Pd3Sr2P3 (space group Immm, #71)
functional: r2SCAN
K_0: 100 GPa